Calculations on the etch step (*O)3Si(NH2) + HCl(g) → (*O)2SiCl(NH2) + *OH (HCl breaking the Si-O back bond) on α-cristobalite SiO2(101) with 4.9 single silanols per nm² (1.63 nm² cell) with HSE06-D3(BJ)//r²SCAN+rVV10 (remark: r2SCAN+rVV10 missed its lab check on barriers; a higher saddle may lie on the way; a proton is already shared or passed in the adsorbed state) yield an activation barrier relative to the adsorbed reactants of 1.96 eV and an overall energy barrier (largest rise from any state to a later one) of 1.96 eV.